DFT results

Compound & Space group & System & Method & Remark & Result \\
\hline
free-standing Al2O3(001) (θ parent phase, C2/m, thickness of 6 cation layers) & - & indexed on a 11.8 × 2.9 × 5.6 Å cell, 2×1 cell, with 2 × (O replaced by NH) on each face per 34 Å² cell & one-shot HSE06 on r2SCAN+rVV10 orbitals and geometries & this method missed its lab check; sensitive to the arrangement of H; the k-mesh can miss a band edge & ionisation energy from the bulk band edge (mean of both faces) 7.72 eV \\
amorphous indium zinc oxide with an atomic In:Zn ratio of 1:2 & - & 10 O atoms (those within 4 Å of the defect) at interstitial H (charge -1; as H on metal; nearest metals Zn at 1.7 Å, Zn at 1.8 Å, In at 2.1 Å, Zn at 3.1 Å and Zn at 3.7 Å) & DFT-r2SCAN & not checked against measurements; a learned potential made the glass; usually not the lowest form at this charge; without the cell's charged background, about 0.2 eV higher per unit of positive charge & mean O 1s ΔBE (initial state, same atoms, defective minus defect-free) -0.29 eV \\
a-Si3N4 with an areal density of 4.3 per nm² for NH2 and 4.3 per nm² for NH & - & reaction C6H4N3* + H* → benzotriazole at a full inhibitor layer of benzotriazole (bound by benzotriazole + NH2* → C6H4N3* + NH3; 3.4 per nm²), in-plane cell area 1.16 nm² & transition-state theory on ωB97M-V//r2SCAN+rVV10 & r2SCAN+rVV10 missed its lab check on layers' densities and losses; its edge-sharing tetrahedra may be unusually reactive; one patch of a glass that a learned potential made; the products lie above the transition state; the saddle may be that of another motion; the slab has a lower form & Ea(forward, 250 °C) in the Arrhenius rate law 3.19 eV; log10 of the forward rate constant in s⁻¹ at 250 °C -17.2 \\
bare Rh(111) & - & O atom (bonded to H and C) of intact adsorbed HCOOH, coverage 1.01 per nm² & PBEsol ΔSCF on r2SCAN+rVV10 geometries & not checked against measurements; at best metastable, as a reacted form is lower & ΔBE(O 1s) vs. O bonded to H and C in HCOOH(g), bare-surface work function added -2.38 eV \\
ScRe2O6 (scandium rhenium oxide) & #14 & r2SCAN-relaxed structure, b < c < a & HSE06 + Boltzmann transport with a constant mean free path & not checked against measurements & transverse orbital magnetoresistance ratio averaged over three axes for field times mean free path of 100 T nm 1.2 %; transverse orbital magnetoresistance ratio averaged over three axes for field times mean free path of 1000 T nm 47 %; longitudinal Lorentz-force magnetoresistance Δρ/ρ0 (three-axis mean, B × mean free path = 100 T nm) 0.76 %; longitudinal Lorentz-force magnetoresistance Δρ/ρ0 (three-axis mean, B × mean free path = 1000 T nm) 21 % \\
CH2 adsorbed on Mo/N-terminated β-Mo2N(001) & - & - & rev-vdW-DF2 & - & net adsorbate charge (Bader partitioning of the electron density) -0.83 e; ΔΦ_ads at an area of 1.08 nm² per adsorbate -0.09 eV; highest harmonic wavenumber of the adsorbate 2825 cm^-1 \\
HfZrO4 & Pc & vacancy of O, polar orthorhombic phase, Hf and Zr in alternate (001) planes, charge -1, spin 1/2, on the O site with 2 Hf and 2 Zr at a mean 2.19 Å, about C1 symmetry, nucleus: Zr with 6 O at 2.10 to 2.26 Å, 3.33 Å from the atom with the most spin & DD-PBE0 on HSE06 geometries & not checked against measurements & CQ(⁹¹Zr) -35.2 MHz \\
LaGeI & #164 & r²SCAN geometry & LAK + Boltzmann transport with a constant mean free path & the same calculation in r2SCAN missed its lab check; without dispersion, so weakly bound layers or chains may lie too far apart; so anisotropic that a polycrystal's value can lie far from the mean; numerically unsure, as it hardly conducts in one direction & Hall carrier density at 295 K from the absolute value of the average Hall coefficient 0.259 ×10²² cm⁻³ \\
W on Ga's site near the interface of amorphous Al2O3 on amorphous InGa3Zn2O8 & - & 0.6 Å into the amorphous InGa3Zn2O8 from interface 1 & DFT-r2SCAN & one site in one model; one charge is only metastable; the glass itself may hold the carrier; includes a wider rearrangement of the stack; the same calculation in HSE06 missed its lab check & thermodynamic transition level ε(+3/+2) relative to the valence band maximum of amorphous InGa3Zn2O8 2.66 eV; thermodynamic transition level ε(+3/+1) relative to the valence band maximum of amorphous InGa3Zn2O8 2.42 eV; thermodynamic transition level ε(+2/+1) relative to the valence band maximum of amorphous InGa3Zn2O8 2.17 eV \\
LiMg2Tl intermetallic & #225 & r²SCAN geometry & LAK + Boltzmann transport with a constant relaxation time & the same calculation in r2SCAN missed its lab check on Hall coefficients for a constant mean free path; the lattice has imaginary phonons at 295 K in one or more functionals & ordinary RH at 295 K (low-field limit, negative if electron-like) 7.54 ×10⁻¹⁰ m³/C \\
gaseous RhH(CO)3 & - & name: tricarbonylhydridorhodium & ωB97X-D3(BJ) & - & zero point energy (ZPE) 0.857 eV; lowest normal-mode frequency (harmonic) 36 cm^-1; highest vibrational frequency in the harmonic approximation 2244 cm^-1 \\
gaseous BH2I & - & p = 10 Pa, p(N2) = 100 Pa & unimolecular rate theory on ωB97M-V//PBE0-D3(BJ) & this method missed its lab check on main-group rates & common logarithm of the upper bound to the total one-step unimolecular thermal decomposition rate in s⁻¹ at 100 °C -37.6; common logarithm of the upper bound to the total one-step unimolecular thermal decomposition rate in s⁻¹ at 200 °C -27.3; common logarithm of the upper bound to the total one-step unimolecular thermal decomposition rate in s⁻¹ at 300 °C -20.6; common logarithm of the upper bound to the total one-step unimolecular thermal decomposition rate in s⁻¹ at 400 °C -15.9 \\
MgCd & Pmma & r2SCAN structure, axes b < a < c & DFT-PBEsol & - & ballistic conductance per unit area across the (001) plane 0.568 ×10¹⁵ S/m²; ballistic conductance per unit area across the (100) plane 0.610 ×10¹⁵ S/m²; ballistic conductance per unit area across the (010) plane 0.678 ×10¹⁵ S/m²; ballistic conductance per unit area across the (110) plane 0.673 ×10¹⁵ S/m²; ballistic conductance per unit area across the (101) plane 0.592 ×10¹⁵ S/m²; ballistic conductance per unit area across the (011) plane 0.639 ×10¹⁵ S/m² \\
the gas-phase reaction MgCp(SMe) → MgCp + SMe & - & - & ωB97M-V//PBE0-D3(BJ) & not checked against measurements & bond dissociation enthalpy, ΔH_298 324.4 kJ/mol; free energy change ΔG for the reaction at 298 K, 1 bar 285 kJ/mol; free energy change ΔG for the reaction at 500 K, 1 bar 254 kJ/mol; free energy change ΔG for the reaction at 700 K, 1 bar 224 kJ/mol \\
α-AlF3(01-12) with one added AlF3 unit & - & ligand transfer F* + SiCl2(CH3)2 → Cl* + SiFCl(CH3)2, which hands Cl to the added Al atom (originally bonded to 5 F), 1.92 nm² cell & transition-state theory on ωB97M-V//r2SCAN+rVV10 & r2SCAN+rVV10 missed its lab check on barriers; the barrier may be largely the molecule's release from another site & lg(r/s⁻¹) per free surface site at 150 °C, starting from the gas at a pressure of 1 Torr -8.7; lg(r/s⁻¹) per free surface site at 250 °C, starting from the gas at a pressure of 1 Torr -6.9; lg(r/s⁻¹) per free surface site at 350 °C, starting from the gas at a pressure of 1 Torr -5.7; log10 of the first-order rate constant in s⁻¹ for reaction of the adsorbed reactant at 150 °C -6.8; log10 of the first-order rate constant in s⁻¹ for reaction of the adsorbed reactant at 250 °C -3.1; log10 of the first-order rate constant in s⁻¹ for reaction of the adsorbed reactant at 350 °C -0.5 \\
amorphous SiO2 film surface with an areal OH density of 4.1/nm² & - & inhibitor layer of dichlorodimethylsilane (bound by SiMe2Cl2 + H* → SiC2H6Cl* + HCl), in-plane cell area 1.45 nm² & rev-vdW-DF2//r2SCAN+rVV10 & r2SCAN+rVV10 missed its lab check on layers' densities and losses; one patch of a glass that a learned potential made; the slab has a lower form; this layer may not form & reaction energy per newly adsorbed molecule as the surface density rises from 0 to 0.7 molecules/nm² -0.55 eV; reaction energy per newly adsorbed molecule as the surface density rises from 0.7 to 1.4 molecules/nm² -0.26 eV; reaction energy per newly adsorbed molecule as the surface density rises from 1.4 to 2.1 molecules/nm² -0.26 eV; reaction energy per newly adsorbed molecule as the surface density rises from 2.1 to 2.8 molecules/nm² -0.05 eV; reaction energy per newly adsorbed molecule as the surface density rises from 2.8 to 3.4 molecules/nm² 0.30 eV \\
non-crystalline In–Ga–Zn oxide with [In]:[Ga]:[Zn] = 1:2:1 & - & O vacancy (charge +1; the missing O was bonded to 1 In, 2 Ga and 1 Zn; nearest metals Ga at 1.8 Å, In at 1.9 Å, Ga at 2.5 Å, Zn at 2.6 Å and Ga at 3.8 Å) & HSE06 on r2SCAN geometries & not checked against measurements; a learned potential made the glass; this form is never the stable one in HSE06 & rms EPR linewidth ΔB_rms (whole pattern, In, Ga and H hyperfine structure) 123.9 mT; standard deviation of the full EPR spectrum due to In, Ga and H hyperfine splittings excluding the largest-contributing nucleus 60.9 mT; spin participation ratio (as a fraction of a cell of about 170 atoms) 0.045 \\
3C-SiC & - & Zn substitutional on Si, charge state 0, 2 unpaired spins, defect concentration 1e20 cm⁻³ & PBEsol (partly with r2SCAN force constants) + T-matrix and Boltzmann transport & the same calculation in r2SCAN missed its lab check; leaves out scattering by the defect's spin or reorientation; rough, as its spin state depends on the k-points & mean phonon-defect scattering rate at 2 THz (force-constant perturbation only) 0.91 ns⁻¹; mean phonon-defect scattering rate at 3 THz (force-constant perturbation only) 5.7 ns⁻¹; mean phonon-defect scattering rate at 4 THz (force-constant perturbation only) 25 ns⁻¹; mean phonon-defect scattering rate at 6 THz (force-constant perturbation only) 180 ns⁻¹; mean phonon-defect scattering rate at 8 THz (force-constant perturbation only) 140 ns⁻¹; mean phonon-defect scattering rate at 12 THz (force-constant perturbation only) 99 ns⁻¹ \\
amorphous indium zinc oxide with an atomic In:Zn ratio of 1:3 & - & O atom (bonded to 3 In and 1 Zn; 3.44 Å from the defect) at an O vacancy holding one H (charge -1; as H on metal; the missing O was bonded to 3 In and 1 Zn; nearest metals In at 1.7 Å, Zn at 2.0 Å, Zn at 2.2 Å, Zn at 2.7 Å and Zn at 3.0 Å) & DFT-r2SCAN & such values missed their lab check; a learned potential made the glass; it may ionize in a larger cell; metals trap two of the electrons, and in HSE06 such forms are almost never as stable as charge +1 & C_Q (e²qQ/h) of ¹⁷O -1.86 MHz; EFG asymmetry parameter η 0.28 \\
gas-phase ion-pair formation e⁻ + SeHPh → SePh⁺ + H⁻ + e⁻ & - & - & ωB97M-V//ωB97X-D3(BJ) & not checked against measurements & Eth (thermochemical, 0 K) 10.49 eV \\
YIr4B4 (yttrium iridium boride) & #86 & r²SCAN geometry & DFT-PBEsol & - & a-axis ρ₀λ figure of merit in the constant-mean-free-path approximation 46.2 ×10⁻¹⁶ Ω m²; c-axis ρ₀λ figure of merit in the constant-mean-free-path approximation 16.2 ×10⁻¹⁶ Ω m²; ρλ product (constant mean free path, from the direction-averaged conductivity) 28.6 ×10⁻¹⁶ Ω m² \\
otherwise Cl-saturated Ge(001)(2×1) & - & reaction Ge2H6(g) → GeH3* + GeH3* (dissociative adsorption) at the two atoms of one dimer (bare Ge and bare Ge), in-plane supercell area 2.56 nm² & r2SCAN+rVV10 & - & d_Ge–Ge in the final state (FS), shorter of two bonds formed 2.44 Å; newly formed Ge–Ge bond length in the product (longer of two) 2.44 Å \\
CH3C(O)CHC(O)O* → CH3C(O)CHCO* + O* on Cu(111) & - & - & harmonic transition-state theory on r2SCAN+rVV10//rev-vdW-DF2 & the same calculation in rev-vdW-DF2 missed its lab check on barriers & log10 of the forward rate constant in s⁻¹ at 200 °C -1.1; log10 of the forward rate constant in s⁻¹ at 300 °C 1.5; log10 of the forward rate constant in s⁻¹ at 400 °C 3.4; log10 of the backward rate constant in site⁻¹ s⁻¹ at 300 °C and unit coverages 8.8 \\
C2H4 adsorbed on Co/Si-terminated CoSi2(110) & - & - & optB88-vdW//rev-vdW-DF2 & the same calculation in rev-vdW-DF2 missed its lab check & E_ads (negative if bound) -1.48 eV; ΔE_form (ref. CH4(g) and H2(g)) 0.83 eV \\